Within DFT-HSE06, α′-Ag3In (space group Pm-3m) (remark: doubtful) is found to have a density of states within about 0.4 eV of the Fermi energy of 0.285 states/eV per atom.